Computed values

formula  theory  remark  result
amorphous Ti88Nb12 oxide  r2SCAN+rVV10  a learned potential made the glass  isochoric specific heat capacity from harmonic phonons at 500 K 0.776 J g⁻¹ K⁻¹; isochoric specific heat capacity from harmonic phonons at 600 K 0.806 J g⁻¹ K⁻¹
B0.56La0.37Si0.07O1.53 glass  r2SCAN+rVV10  a learned potential made the glass  isochoric specific heat capacity from harmonic phonons at 100 K 0.218 J g⁻¹ K⁻¹; isochoric specific heat capacity from harmonic phonons at 150 K 0.306 J g⁻¹ K⁻¹; isochoric specific heat capacity from harmonic phonons at 200 K 0.374 J g⁻¹ K⁻¹; isochoric specific heat capacity from harmonic phonons at 250 K 0.430 J g⁻¹ K⁻¹; isochoric specific heat capacity from harmonic phonons at 300 K 0.477 J g⁻¹ K⁻¹; isochoric specific heat capacity from harmonic phonons at 400 K 0.549 J g⁻¹ K⁻¹